CrAl2 (Cmcm, #63), neutral aluminum vacancy (VAl) (next to 10 Al and 4 Cr), 48-atom cell by r2SCAN+rVV10 → density of states N(E) averaged over approximately E_F ± 0.4 eV 0.326 states/eV per atom, spin polarisation of the electronic states near the Fermi level -0.44 %, total spin magnetic moment of the cell 0.167 Bohr magnetons, largest single-site spin moment (m_max) 2.577 Bohr magnetons
HfNb11 (Cmmm, #65) by GGA-PBEsol → density of states N(E) averaged over approximately E_F ± 0.4 eV 1.408 states/eV per atom
W5Mo3 (P4/mmm), neutral Mo vacancy (site 2 of 2), 32-atom cell by r²SCAN → density of states N(E) averaged over approximately E_F ± 0.4 eV 0.543 states/eV per atom
MoN (P3m1), Cd substituting for Mo, 1 in 18 by HSE03 → density of states N(E) averaged over approximately E_F ± 0.4 eV 0.429 states/eV per atom
InGa4As3Sb2 (R3m, #160), germanium on the gallium site (GeGa) (next to 3 As and 1 Sb), 1 in 12 by HSE → density of states N(E) averaged over approximately E_F ± 0.4 eV 0.090 states/eV per atom
Y4CoGa3 (Pmm2, #25) by HSE → density of states N(E) averaged over approximately E_F ± 0.4 eV 0.703 states/eV per atom
Y4CNS2 (P-3m1), neutral S-on-N antisite, 32-atom cell by OFR2 → density of states N(E) averaged over approximately E_F ± 0.4 eV 0.238 states/eV per atom
Y4CuSn8 (Pmm2, #25), hafnium on the yttrium site (HfY) (site 3 of 4), 1 in 8 by r²SCAN → density of states N(E) averaged over approximately E_F ± 0.4 eV 0.327 states/eV per atom
TaNbC2 (P-6m2) by mBEEF (remark: doubtful) → density of states N(E) averaged over approximately E_F ± 0.4 eV 0.371 states/eV per atom
NbSn3S7Se (P3m1, #156), bismuth on the tin site (BiSn) (site 3 of 3), 1 in 9 by HSE06+D3(BJ) → density of states N(E) averaged over approximately E_F ± 0.4 eV 0.188 states/eV per atom
HfNbN2 (Pbcm, #57), neutral antisite hafnium on the niobium sublattice (HfNb), 32-atom cell by r2SCAN+SOC → density of states N(E) averaged over approximately E_F ± 0.4 eV 0.299 states/eV per atom
NbMo3 (P4/mmm, #123) by r2SCAN+SOC → density of states N(E) averaged over approximately E_F ± 0.4 eV 0.504 states/eV per atom